Calculated properties

* ordered Hf0.5Zr0.5O2 (Pc, no. 7), Sr substitutional on Hf paired with a N substitutional on O, orthorhombic (polar), (001) planes occupied alternately by Hf and Zr, defect charge +1, O site with CN = 3, C1 local symmetry: PBEsol at r2SCAN's lattice interatomic distance d_N–O from the defect N, averaged over 2 adjacent O atoms 1.458 Å
* cubic Y2O3 (Ia-3), N on O's site, charge +4, C1 symmetry: RPBE at r2SCAN's lattice interatomic distance d_N–O from the defect N, averaged over 2 adjacent O atoms 1.381 Å
* o-hafnium(IV) oxide (Pca2_1, no. 29), N substitutional on O paired with a La substitutional on Hf, charge state +2, 3-fold coordinated O site, C1 symmetry: RPBE at r2SCAN's lattice interatomic distance d_N–O from the defect N, averaged over 2 adjacent O atoms 1.472 Å